Calculations on neutral Sr on the Ca site in orthorhombic SrCaMgPAs (Cmc21) (cell size N_atoms = 60) with PBE0 yield a calculated widest DOS gap near the Fermi level EF of 2.515 eV and a calculated ε(lowest unoccupied) − ε(highest occupied) of 2.515 eV.

With r²SCANh, we obtain for Sn at the Ge position (site 3 of 6) in trigonal Ge6SSeTe4 (P3m1) (16.7% Sn-doped) a calculated widest DOS gap near the Fermi level EF of 0.545 eV and a calculated ε(lowest unoccupied) − ε(highest occupied) of 0.545 eV.

With GGA-PBEsol, we obtain for Sn2Pt2S7Te (Cm) a calculated widest DOS gap near the Fermi level EF of 0.403 eV and a calculated ε(lowest unoccupied) − ε(highest occupied) of 0.403 eV.

Calculations on orthorhombic yttrium scandium indium nitride (Y2Sc4InN7) (Imm2) with GW (G₀W₀@r²SCAN) yield a calculated widest DOS gap near the Fermi level EF of 1.225 eV and a calculated ε(lowest unoccupied) − ε(highest occupied) of 1.225 eV.